Computed values

Crystal; Space group; Method; V/N [Å^3/atom]
B6As; R-3m; r²SCAN+rVV10; 9.2
Zr2(BO4)(PO4); I-4m2, no. 119; r²SCAN; 10.2
CaMn2Nb3O9; P3c1, no. 158; r²SCAN; 11.9
Sc5SiS4; I4/m, no. 87; r²SCAN; 18.3
Li2AgIn2AlTe6; I-42d, no. 122; r²SCAN; 32.5
PbPt6O8; Pm-3; r²SCAN; 12.6
NbMo2Al; Cmmm, no. 65; r²SCAN; 15.9
ordered SrLaCd0.5Zn0.5Tl; P-4m2, no. 115; r²SCAN; 31.0